Computed values

Formula, Space group, Theory, Result
CsNa2CuBr4, #63, r2SCAN+rVV10, volume 29.0 Å³ per atom
Mo2MnFe5B2, #127, r2SCAN meta-GGA, quadrupole coupling size (Mn) 15.6 MHz; highest NQR line (Mn) 4.35 MHz; field gradient Vzz (B) -0.33 ×10²¹ V/m²; field gradient's asymmetry (B) 0.51; quadrupole coupling size (B) 0.324 MHz; highest NQR line (B) 0.169 MHz
C12H12ClNO3, #2, r2SCAN+rVV10, field gradient Vzz (N) -6.70 ×10²¹ V/m²; field gradient's asymmetry (N) 0.23; quadrupole coupling size (N) 3.31 MHz; highest NQR line (N) 2.67 MHz; field gradient Vzz (Cl) 35.1 ×10²¹ V/m²; field gradient's asymmetry (Cl) 0.10
C5H10Br2O2, P21/c, r2SCAN+rVV10, elastic constant (C46) 3.4 GPa